Formula; Space group; Case; Theory; Least direct gap by G0W0 from r2SCAN [eV]; Excess of the least direct gap over the band gap by G0W0 from r2SCAN [eV]
KCd2AlO4; I-42m; start: r²SCAN; G0W0@r²SCAN; 3.57; 0.30